Computed values

Zr$_5$CN$_4$ (No. 12), +1.6% isotropic strain within the (100) plane by DFT-LDA => electronic DOS in a window of about ±0.2 eV centered on the Fermi energy 0.303 states/eV per atom
AlFeLa$_2$O$_6$ (No. 47) by vdW-DF-C09 => electronic DOS in a window of about ±0.2 eV centered on the Fermi energy 0.268 states/eV per atom, spin polarization P close to the Fermi level -56.02 %